Calculated properties

crystal & symmetry & functional & remark & highest zone-center phonon [cm-1] \\
\hline
Fe$_7$Pt$_2$Co$_5$ & P4/mmm & PET-OMat-S (machine-learned potential) & without LO-TO splitting & 270 \\
ordered HgTl$_2$Se$_{0.5}$Te$_{0.5}$ & P2/m & PBEsol & without LO-TO splitting & 102 \\